Computed values

Cs3Fe4(PO4)4 in No. 1 was studied in r2SCAN meta-GGA, where its cell volume per atom equals 17.3 Å³/atom.

the calcium molybdenum nitride CaMoN2 in No. 187 (NSP calculation) was studied in r2SCAN meta-GGA, where its cell volume per atom equals 11.2 Å³/atom.